Computed values

According to DFT-HSE06, SrNiZnGe2 (space group No. 107) has a density of states within about 0.2 eV of the Fermi energy of 0.344 states/eV per atom.